Crystal	Space group	Case	Functional	Remark	Enthalpy of formation [eV per atom]
Cs2FI	R-3m	-	revPBE+D3(BJ)	-	-2.20
YbPbSe2	R-3m	-	PBEsol	doubtful	-1.32
TaTiWC3	Imm2	-	MACE-MPA-0 (machine-learned potential)	-	-0.55
PrMn4Cu3O12	Im-3	-	PBE+U	-	-1.84
InAl5N6	Cm	-	LDA	doubtful: it includes the strain energy of another functional's geometry	-1.40
ordered Cd0.5Hg0.25Zn0.25Se	Cm	-	r²SCAN	doubtful: it includes the strain energy of another functional's geometry	-0.57
MnFePtCo	P4mm	-	PBE	doubtful: it includes the strain energy of another functional's geometry	-0.15
ordered ZnSn0.25Ge0.25Si0.5N2	P1	-	PET-OMAD-S (machine-learned potential)	-	-0.54
Ca7NiIr2O12	R32	-	PBE+U	-	-2.55
RuZrTiN3	P3m1	-	RPBE	doubtful: it includes the strain energy of another functional's geometry	-0.75
K2Be2AsSb	P-6m2	-	PBE	-	-0.28
Pd4Au3Ag2In3	P-3m1	-	r²SCAN	-	-0.32
MgGa2SiO6	P-6m2	-	vdW-DF-C09	-	-2.19
SnBrCl	P4/nmm	-	PBE	-	-0.90
WReTe4	-	sheet	MACE-MPA-0 (machine-learned potential)	-	-0.03
TiSSe	-	sheet	PET-MAD-S 1.6 (machine-learned potential)	-	-1.40
Fe2GaP	P21	-	r²SCAN	doubtful: it includes the strain energy of another functional's geometry	-0.11
Cs2SnGeI6	P4/m	-	PET-OMAD-S (machine-learned potential)	-	-1.03
In3P2As	Pmn21	-	r²SCAN	-	-0.37
CsRbSnI6	F-43m	-	rSCAN	doubtful: it includes the strain energy of another functional's geometry	-1.18
spinel ZnGa2O4	Fd-3m	-	LDA	doubtful: it includes the strain energy of another functional's geometry	-2.15
Ni4SnSi	P-6m2	-	PBEsol	-	-0.32
ordered TiNbSi1.25Ge0.75	Pm	-	revTPSS	doubtful: it includes the strain energy of another functional's geometry	-0.52
Y3In5N8	Cmm2	-	PET-MAD-S 1.6+D3(BJ) (machine-learned potential)	-	-0.80
CuSnAlAs2	Pmmm	-	LDA	-	0.21
BaTi2SnO6	P4/mmm	-	MACE-MPA-0+D3(BJ) (machine-learned potential)	-	-2.87
GeBiSbTe4	I-4m2	-	PBE	doubtful: it includes the strain energy of another functional's geometry	-0.02
ordered AlIn0.5Ga0.5Se3	P-6m2	-	PBEsol	-	-0.39
NbV3O8	C222	-	PBEsol	-	-2.50
Pt6SbP	I4mm	-	PET-OMAD-S (machine-learned potential)	-	-0.11
HfCu	Pm-3m	-	r²SCAN	-	-0.08
GaAl2P2As	P3m1	-	PET-OMat-S (machine-learned potential)	-	-0.50